{"compound": "GeBiGaTe4", "space_group": "I-4m2, #119", "system": "in the GeBiSbTe4 lattice", "method": "PBE", "DOS near EF (about ±0.2 eV) [states/eV per atom]": 0.664}